Simulation summary

* Cl-modified Mo(110) (4.8 Cl nm⁻² added to the bare surface), recoil ejection of Mo from the surface, out-of-plane outward kick to Mo, surface bonds 10 Mo-Mo and 2 Mo-Cl, 1.82 Å below the highest atom, 0.84 nm² cell, T 0 K: DFT (r2SCAN) ⟨d(Mo-Mo)⟩ to the surface before the kick 2.92 Å, average Mo-Cl bond length to the surface before the kick 2.63 Å, QTAIM charge of the kicked Mo atom prior to the kick 0.25 e, average net atomic charge (Bader) per Cl atom bonded to it before the recoil is applied -0.60 e, average net atomic charge (Bader) per Mo atom bonded to it before the recoil is applied 0.11 e